Ba2CsF11Ga2 (I4/mmm) by G0W0 from HSE06 → minimum direct G0W0 band gap (HSE06 starting point) 11.51 eV, minimum direct gap minus fundamental gap (G0W0 on HSE06) 0.10 eV
BBaF5 (Pmn21) by G0W0 from HSE06 → minimum direct G0W0 band gap (HSE06 starting point) 12.71 eV, minimum direct gap minus fundamental gap (G0W0 on HSE06) 0.00 eV
BaMo2O6(SeO3) (P21) by G0W0 from HSE06 → minimum direct G0W0 band gap (HSE06 starting point) 5.85 eV, minimum direct gap minus fundamental gap (G0W0 on HSE06) 0.02 eV